Simulation summary

| Formula | Space group | System | Method | Formation energy [eV/atom] |
|---|---|---|---|---|
| YSi<sub>3</sub> | I4/mmm | - | r2SCAN meta-GGA | -0.32 |
| Gd3O(CO3)3(OH) | P31c | - | HSE06 hybrid DFT | -2.35 |
| Ti<sub>3</sub>Ag<sub>4</sub>C<sub>2</sub> | P-3m1 | - | r2SCAN meta-GGA | -0.48 |
| Ac<sub>2</sub>Th<sub>2</sub>O<sub>7</sub> | Fd-3m | nonmagnetic calculation | r2SCAN meta-GGA | -3.88 |